DFT results

Calculations on an O atom (bonded to 1 Ga and 2 Zn; to 1 In, 1 Ga and 2 Zn without the defect; 3.00 Å from the defect) at an O vacancy (charge +2; the missing O was bonded to 1 Ga and 2 Zn; nearest metals Zn at 2.2 Å, Ga at 2.5 Å, Zn at 2.8 Å, Ga at 3.1 Å and Ga at 3.5 Å) in InGaZnO₄ (amorphous) with HSE06 on r2SCAN geometries (remark: such values missed their lab check; a learned potential made the glass) yield a quadrupole coupling C_Q of ¹⁷O of 5.07 MHz.
Calculations on the reaction Ru(cyclo[CH2CHCHCHCHCH])(cymene)* → Ru(cymene)* + cyclo[CH2CHCHCHCHCH]* on Ru(10-15) (cymene: p-cymene) with RPBE//rev-vdW-DF2 yield an activation barrier from the adsorbed reactant of 0.23 eV.
Calculations on a Ga atom (neighbours O at 1.82, 1.87, 1.94 and 1.97 Å; nearest metal Ga at 2.84 Å; 1.64 Å from the defect) at an O vacancy holding one H (charge 0; as H on metal; the missing O was bonded to 3 Ga; nearest metals Ga at 1.6 Å, Ga at 1.7 Å, Ga at 1.9 Å, Zn at 3.2 Å and Ga at 3.3 Å) in Ga-Zn-O in the amorphous phase (Ga:Zn at. ratio 5:1) with LAK on r2SCAN geometries (remark: not checked against measurements; a learned potential made the glass; the isotropic part lacks core polarization; this form is never the stable one in HSE06) yield an isotropic ⁶⁹Ga hyperfine coupling of 651 MHz, a principal ⁶⁹Ga hyperfine value (smallest in size) of 619 MHz, a principal ⁶⁹Ga hyperfine value (middle in size) of 620 MHz and a principal ⁶⁹Ga hyperfine value (largest in size) of 714 MHz.
Calculations on C on Si's site next to S on O's site in alpha-quartz SiO2 in P3221 (charge 0, C1 symmetry, local vibrational mode: the 3rd highest of 3, in a phonon gap) with PBEsol at r2SCAN's lattice (remark: its lab check passed, but had no case like this; may lie within the host's longitudinal optical band) yield a harmonic wavenumber of 876 cm-1.
Calculations on pentanenitrile adsorbed on amorphous HfO₂ surface bearing 6.7 OH groups per nm² (1.19 nm² supercell) with r2SCAN+rVV10 (remark: not checked against measurements; one patch of a glass that a learned potential made) yield a molecular adsorption energy (negative if bound) of -1.18 eV.
With r²SCAN, we obtain for oxygen vacancy in TiN(001)/m-ZrO₂(010)/TiN(001) stack with 5.5 extra O atoms per nm² (in the m-ZrO₂ dielectric, 4.6 Å from the terminating plane of the electrode at interface 2, first shell of 4 Zr, density per area 9.2×10¹³ cm⁻²) (remark: one site in one model; only metastable here) a charge state at the electrode's Fermi level of 1 e, a number of Bader electrons that the electrode gains from the defect of 0.37 and a shortest distance across the vacancy, Zr-Zr of 3.43 Å.
Calculations on molybdenum in an interstitial position in anatase titanium(IV) oxide in No. 141 (at the chemical-potential limit giving the lowest formation energy, Δμ(Mo) = 0 eV (elemental reference)) with r2SCAN with HSE06 band edges (remark: a lower state may be missing; an unsure finite-size correction; not checked against measurements) yield a formation energy with Fermi level at valence band top (charge +6) of -14.84 eV, a formation energy with Fermi level at valence band top (charge +5) of -12.89 eV, a formation energy with Fermi level at valence band top (charge +4) of -10.46 eV and a formation energy with Fermi level in mid gap of -3.94 eV.
With transition-state theory on rev-vdW-DF2//r2SCAN+rVV10, we obtain for the reaction Mo(PhEt)2 → Mo(PhEt)* + PhEt* (Mo(PhEt)2 = bis(ethylbenzene)molybdenum) on clean (111) surface of platinum (A = 1.07 nm², P = 10 Pa) (remark: this method missed its lab check on sticking probabilities; a by-product's leaving isn't counted; a structure isn't fully relaxed; crowded by its periodic images; from a constrained structure, not a true saddle; its electronic state is in doubt; the adsorbed molecule has a nearly broken bond; with estimated vibrations) a log10 of the net rate per site in s⁻¹, ignoring competing reactions (150 °C) of 4.2, a log10 of the net rate per site in s⁻¹, ignoring competing reactions (250 °C) of 4.1, a log10 of the net rate per site in s⁻¹, ignoring competing reactions (350 °C) of 4.1 and a log10 of the net rate per site in s⁻¹, ignoring competing reactions (450 °C) of 4.0.
Calculations on vanadium (V, which isn't a vacancy) on In's site in bixbyite In2O3 in Ia-3 (in its lowest form at each charge) with HSE (remark: not checked against measurements) yield a relaxation volume (charge +1, Fermi level at the valence band top) of -8.9 Å³ and a relaxation volume (charge +1, Fermi level at the conduction band bottom) of -2.9 Å³.
With HSE, we obtain for rhodium incorporated on the tungsten sublattice in 2H-tungsten(IV) selenide (remark: less sure for a partly filled d or f shell; a charge may not be stable) a transition level above valence band (-1/-2) of 1.45 eV and a transition level below conduction band (-1/-2) of 0.06 eV.
With RPBE//PBE0-D3(BJ), we obtain for the gas-phase reaction MoOF3 → MoOF2 + F a reaction enthalpy at 298 K of 457.4 kJ/mol.
With harmonic transition-state theory on rev-vdW-DF2, we obtain for Al(CH₃)₂ClI_ads → Al(CH₃)₂I_ads + Cl_ads on aluminum-terminated Al₃Ta(110) (remark: this method missed its lab check on barriers; an earlier saddle may be higher) a log10 of the forward rate constant in s⁻¹ (200 °C) of 7.2, a log10 of the forward rate constant in s⁻¹ (300 °C) of 8.1, a log10 of the forward rate constant in s⁻¹ (400 °C) of 8.8 and a log10 of the backward rate constant in s⁻¹ (300 °C, per site at unit coverages) of 6.9.